{"compound": "BaTa2N4", "space_group": "No. 9", "method": "r²SCAN", "conduction-band effective mass [m_e]": 1.90}
{"compound": "La4Ni", "space_group": "No. 87", "method": "r²SCAN", "ε_2^inter(0.5 eV)": 79, "ε_2^inter(0.75 eV)": 60, "ε_2^inter(1 eV)": 44, "ε_2^inter(1.25 eV)": 39, "ε_2^inter(1.5 eV)": 34, "ε_2^inter(2 eV)": 24}
{"compound": "C14H8Br2", "space_group": "No. 4", "method": "r2SCAN+rVV10", "C46 [GPa]": 1.8}
{"compound": "SrPt4Ge12", "space_group": "Im-3", "method": "r²SCAN", "ε_2^inter(0.5 eV)": 135, "ε_2^inter(0.75 eV)": 73, "ε_2^inter(1 eV)": 59, "ε_2^inter(1.25 eV)": 30, "ε_2^inter(1.5 eV)": 14, "ε_2^inter(2 eV)": 12}
{"compound": "ZrNb2Mo2", "space_group": "No. 63", "method": "r²SCAN", "⟨V_Bader⟩(Zr) [Å³]": 14.7, "⟨V_Bader⟩(Nb) [Å³]": 17.0, "⟨V_Bader⟩(Mo) [Å³]": 20.0}
{"compound": "BaTeSe3", "space_group": "No. 14", "method": "r2SCAN+rVV10", "Ba 5p orbital occupancy per atom": 6.0, "DOS-weighted average of E − E_F over occupied Ba 5p states [eV]": -12.98, "Te 5s orbital occupancy per atom": 1.9, "DOS-weighted average of E − E_F over occupied Te 5s states [eV]": -11.58, "Te 5p orbital occupancy per atom": 3.5, "Se 4p orbital occupancy per atom": 4.7}
{"compound": "Ca2Cu3As4", "space_group": "No. 72", "method": "r²SCAN", "cell volume per atom [A^3/atom]": 19}
{"compound": "Bi3ScTi3O12", "space_group": "No. 7", "method": "r2SCAN shifted to the HSE06 gap + SOC", "RI (long-wavelength limit)": 2.35, "clamped-ion dielectric permittivity ε(∞)": 5.54, "refractive index n (λ = 589 nm)": 2.44, "birefringence Δn at long wavelengths": 0.059, "double refraction for 589 nm light": 0.068, "V_d": 21}
{"compound": "ICl2", "space_group": "No. 1", "method": "HSE06", "calculated band gap [eV]": 2.7}
{"compound": "CH3O3PSn", "space_group": "No. 14", "method": "r2SCAN+rVV10", "ΔH_f [eV/atom]": -1.2}
{"compound": "BaCa2LaAu", "space_group": "No. 123", "method": "r²SCAN", "CIELAB lightness L*": 81, "a* coordinate in CIELAB color space": -1, "b* (CIELAB color)": 2, "C*_ab": 3}
{"compound": "Cu5Zn4Ga", "space_group": "P4/mmm", "method": "r²SCAN", "width of the photon-energy range with hyperbolic dispersion [eV]": 0.00, "average interband dielectric loss factor ε″ over the 800–2500 nm band": 9.9}
{"compound": "Ag12Zn3In", "space_group": "P4/mmm", "method": "r²SCAN", "ε_2^inter(3 eV)": 3.2, "ε_2^inter(5 eV)": 3.6}
{"compound": "Ca5InAl2", "space_group": "No. 140", "method": "r²SCAN", "d(log moment)/d(log volume)": 0.18, "K [GPa]": 30.0}
{"compound": "ScMnRhPd", "space_group": "F-43m", "method": "r²SCAN", "cell volume per atom [A^3/atom]": 16}
{"compound": "Zr5Cu3", "space_group": "No. 123", "method": "r²SCAN", "C11 [GPa]": 180, "C12 [GPa]": 68.4, "C13 [GPa]": 97.9, "C33 [GPa]": 151, "C44 [GPa]": 58.8, "C66 [GPa]": 34.8}
{"compound": "CaCrRhP2", "space_group": "No. 119", "method": "r²SCAN", "d(log moment)/d(log volume)": 0.91, "K [GPa]": 111}
{"compound": "In2CrF6", "space_group": "No. 2", "method": "r2SCAN+U", "B_0 [GPa]": 33}
{"compound": "SrTiF5", "space_group": "C2/c", "method": "r2SCAN+U", "remark": "elastically unstable", "theoretical density [g cm⁻³]": 4.12}
{"compound": "GaUCl5", "space_group": "No. 15", "method": "r2SCAN+U", "⟨V_Bader⟩(Ga) [Å³]": 26.1, "⟨V_Bader⟩(U) [Å³]": 19.2, "⟨V_Bader⟩(Cl) [Å³]": 34.9}
{"compound": "HfZrMnRh", "space_group": "No. 216", "method": "r²SCAN", "small-sphere absorption in water over the 400–700 nm range [μm²/μm³]": 11, "small-sphere absorption in water over the 700–1350 nm range [μm²/μm³]": 4.3}
{"compound": "Y6As3P2S", "space_group": "No. 12", "method": "r²SCAN", "g(E_F) [per eV per atom]": 0.16}
{"compound": "Nb8PdGe2Sb4", "space_group": "No. 121", "method": "r²SCAN", "⟨V_Bader⟩(Nb) [Å³]": 16.1, "⟨V_Bader⟩(Pd) [Å³]": 20.2, "⟨V_Bader⟩(Ge) [Å³]": 16.7, "⟨V_Bader⟩(Sb) [Å³]": 24.3}
{"compound": "gamma-Co2SiO4", "method": "r2SCAN+U", "avg. Bader charge (Co) [e]": 1.41, "avg. Bader charge (Si) [e]": 3.30, "avg. Bader charge (O) [e]": -1.53}